DFT results

Mg3Rh2H12 [R3] by r2SCAN, under hydrostatic pressure => bulk modulus under hydrostatic pressure 45 GPa
alpha-SnSe [Pnma] by vdW-DF3-opt2, under hydrostatic pressure => bulk modulus under hydrostatic pressure 31 GPa